{"compound": "CaLa2Pd4As4", "space_group": "Pmmm", "method": "r2SCAN", "intraband plasma frequency [eV]": 2.31, "RMS Fermi velocity [×10⁵ m/s]": 4.39, "resistivity–mean free path product (ρλ) [×10⁻¹⁶ Ω m²]": 46.1, "min. plasma freq. [eV]": 2.05, "plasma frequency along the direction where it is highest [eV]": 2.44, "resistivity scaling figure of merit ρλ for the best axis [×10⁻¹⁶ Ω m²]": 35.7}
{"compound": "ordered NpBr0.5Cl2.5", "space_group": "Pm, #6", "method": "r2SCAN+rVV10", "calculated electronic band gap [eV]": 1.98}